| formula | method | remark | d_TS(Rh-C), breaking bond [Å] | magnitude of the imaginary vibrational wavenumber at the saddle point, slab kept rigid [cm-1] | q_Bader(ads) at the TS [e] | ΔE_ZPE‡ for the forward reaction [eV] |
|---|---|---|---|---|---|---|
| the reaction RhCp(CO)2* → RhCp(CO)* + CO* on Rh(111) | rev-vdW-DF2 | it probably has a faster way to split | 2.53 | 106 | -0.03 | -0.01 |